Calculated properties

FeHfTaO₆ [No. 102]; HSE; calculated least direct gap: 3.68 eV; calculated band gap with spin-orbit coupling: 3.62 eV
ordered Hf₀.₂₅Zr₀.₇₅Se₂ [No. 166]; HSE; calculated least direct gap: 0.89 eV; calculated band gap with spin-orbit coupling: 0.70 eV; calculated least direct gap with spin-orbit coupling: 0.70 eV
Bi2MgTe4 [R-3m]; r2SCAN+rVV10; calculated least direct gap: 1.03 eV; calculated band gap with spin-orbit coupling: 0.07 eV
CsMgSbCl₆ [No. 149]; r2SCAN+rVV10; calculated least direct gap: 3.86 eV; calculated band gap with spin-orbit coupling: 3.52 eV